First-principles data

With DFT (r2SCAN), we obtain for monoclinic zinc tin phosphide (C2) a formation energy of -0.26 eV/atom. Measurements on ZnSnP2 (I-42d) find a formation enthalpy of -86.6 kJ/mol. Calculations on rhombohedral Li₄MgO₃ (lithium magnesium oxide) (R3̄m) with DFT (r2SCAN) yield a density of 2.53 g/cm³, an energy above competing phases of 25 meV/atom and a cohesive energy of 4.27 eV/atom. Calculations on tetragonal Ti₄Au₄N₃ (titanium gold nitride) (P4/mmm) with DFT (r2SCAN) (remark: the magnetic order is undecided) yield a net magnetic moment of 0.00 μB/atom. Calculations on monoclinic SiAsSe (P2₁/c) with r2SCAN+rVV10 yield a calculated band gap of 2.23 eV.